First-principles data

With r2SCAN+rVV10, we obtain for the reaction AsH3(g) → AsH2* + H* (dissociative adsorption) at the two atoms of one dimer (bare Si and bare Si) on clean Si₀.₅Ge₀.₅(001)-(2×1) at the in-plane lattice constant of Si (−2.0% strain) (lateral cell area of 2.36 nm²) (remark: not checked against measurements; one random arrangement of the alloy) an adsorption energy before reaction (negative if bound) of -1.08 eV and an E(product) − E(separated reactants) of -2.44 eV.

With r2SCAN+rVV10, we obtain for the etch step F2(g) → F (on a further Si) + F (on the site's neighbour Si and the site's own Si), with the surface's Si-Si (the named bond) parted (the first reaction of F2 near the Si-Si back bond of (*Ge)(*Si)(*SiF)SiF; Ge in place of one of the site's Si neighbours) on F-Si(100) surface (2×1, 1 F on each dimer atom) (1.18 nm² slab model) (remark: not checked against measurements) a reactant adsorption energy (negative if bound) of -0.23 eV and an energy change on forming the product from the separated reactants of -5.85 eV.

Calculations on the reaction N-AlMe(OiPr)* + H → N-Al(OiPr)* + CH4 (ligand's removal by a hydrogen atom; following N-H* + AlMe2(OiPr) → N-AlMe(OiPr)* + CH4; the grafted Al is bonded to one N and one NH2 of the surface) on AlN(101̄0) with NH₂ on every surface Al and H on every surface N, one per atom (lateral cell area of 0.93 nm²) with HSE06-D3(BJ)//r2SCAN+rVV10 (remark: not checked against measurements) yield an adsorption energy before reaction (negative if bound) of -0.12 eV, an energy of the separated products relative to the separated reactants of -1.12 eV, an energy of the adsorbed products relative to the separated reactants, before desorption of -1.32 eV and a desorption energy of the gaseous product of 0.20 eV.

With HSE06-D3(BJ)//r2SCAN+rVV10 with a ωB97M-V cluster correction, we obtain for the reaction SiH2Cl2(g) → SiHCl2* + H* (dissociative adsorption) at the two atoms of one dimer (bare Ge and bare Ge) on otherwise H-covered Ge(001)-2×1 (2.56 nm² cell) (remark: not checked against measurements) an adsorption energy before reaction (negative if bound) of -0.57 eV and an E(product) − E(separated reactants) of -1.91 eV.

Calculations on the ligand transfer F* + BBr3 → Br* + BFBr2, which hands Br to a top Si atom (originally bonded to 3 O and 1 F) on α-cristobalite SiO2(101) with 4.9 F per nm² (1.63 nm² cell) with r2SCAN+rVV10 (remark: not checked against measurements) yield an adsorption energy before reaction (negative if bound) of -0.38 eV, a ΔE (separated reactants → separated products) of -0.08 eV, a ΔE from separated reactants to adsorbed products, prior to desorption of -0.45 eV and a product desorption energy of 0.37 eV.

With r2SCAN+rVV10, we obtain for the ligand transfer F* + HCOOH → HCOO* + HF, which hands HCOO to a top Hf atom (originally bonded to 5 F and 3 O) on surface-fluorinated monoclinic HfO₂(1̄11) (F coverage: 18.3 atoms/nm²) (A = 1.31 nm² per surface cell) (remark: not checked against measurements; the starting site has a lower form; the surface is metastable, as it has a lower form) an adsorption energy before reaction (negative if bound) of -1.29 eV, a ΔE from separated reactants to adsorbed products, prior to desorption of 0.02 eV and a ΔE (separated reactants → separated products, most stable surface structure found) of -0.32 eV.

With ωB97M-V//r2SCAN+rVV10, we obtain for the reaction AlCH3(g) + NH2* → NH(AlH(CH3))* (insertion in a surface bond) at a surface Ga atom on (0001) surface of GaN, hydrogen-terminated away from the reaction site (H on 3 of every 4 surface atoms, including a neighbouring Ga, 1.05 nm² slab cell) (remark: not checked against measurements; the surface rearranged as it relaxed) an adsorption energy before reaction (negative if bound) of -3.61 eV and an E(product) − E(separated reactants) of -3.24 eV.

With r2SCAN+rVV10, we obtain for the etch step (*N)2(*NH)GeF + H2O(g) → (*N)2GeF(OH)···*NH2 (H2O adding across the Ge-N back bond (to *NH); Ge in place of the reacting Si atom) on β-Si₃N₄(0001) with a mixed termination of 6.0 NH₂ nm⁻² and 6.0 NH nm⁻² (1.50 nm² slab model) (remark: not checked against measurements) a reactant adsorption energy (negative if bound) of -0.49 eV and an energy change on forming the product from the separated reactants of 0.11 eV.

Calculations on the reaction SiH3(g) + H* → SiH4(g) (abstraction by a radical) at a surface Si atom on H-covered (0001) face of 4H-SiC (lateral cell area of 0.98 nm²) with rev-vdW-DF2//r2SCAN+rVV10 (remark: not checked against measurements) yield an adsorption energy before reaction (negative if bound) of -0.16 eV, an energy of the separated products relative to the separated reactants of -0.11 eV, an energy of the adsorbed products relative to the separated reactants, before desorption of -0.25 eV and a desorption energy of the gaseous product of 0.13 eV.

With HSE06-D3(BJ)//r2SCAN+rVV10, we obtain for the etch step HBr(g) → Br (on 1 Al) + H (on 1 O) (HBr splitting its H-Br bond, starting over Al and O) on amorphous-phase Al₂O₃ with a clean, unfunctionalized surface (1.11 nm² slab model) (remark: not checked against measurements; one patch of a glass that a learned potential made) a reactant adsorption energy (negative if bound) of -0.63 eV and an energy change on forming the product from the separated reactants of -2.44 eV.

Calculations on the reaction Al(CH3)3(g) → Al(CH3)2* + CH3* (dissociative adsorption; Al(CH3)2 goes to the N atom and CH3 to the In atom) at two bonded surface atoms (bare In and bare N) on clean (101̄0) surface of InN (lateral cell area of 1.61 nm²) with r2SCAN+rVV10 (remark: not checked against measurements) yield an adsorption energy before reaction (negative if bound) of -2.47 eV and an E(product) − E(separated reactants) of -2.93 eV.